Simulation summary

copper diffusing along a symmetric Σ3 (111)[1-10] tilt boundary in FCC aluminum by RPBE (remark: the same calculation in r2SCAN missed its lab check) → energy of substitutional Cu relative to the lowest-energy Cu configuration there 0.00 eV, relative stability of the Cu_Al–V_Al pair (energy above the most stable Cu state there) 0.56 eV, energy of interstitial or interstitialcy Cu above the most favourable Cu configuration there 1.32 eV
Cu diffusion along the Σ7 (321)[-111] symmetric tilt grain boundary in fcc Au by GGA-PBEsol (remark: the same calculation in r2SCAN missed its lab check) → energy of substitutional Cu relative to the lowest-energy Cu configuration there 0.00 eV, relative stability of the Cu_Au–V_Au pair (energy above the most stable Cu state there) 0.38 eV, energy of interstitial or interstitialcy Cu above the most favourable Cu configuration there 0.16 eV